compound, system, theory, remark, out-of-plane IR intensity per cell [km/mol]
α-cristobalite SiO2(101) with 4.9 single silanols per nm², "band of the C-O stretch of O bonded to C and Hf (mixed with the rock of CH3 bonded to C; the higher in wavenumber of 2 such; one mode per cell) at the reacting site after the step O-H* + Hf(OiPr)4 → O-Hf(OiPr)3* + iPrOH, 1.6 nm² cell", r2SCAN+rVV10, not checked against measurements; the product may have lower forms, 9.4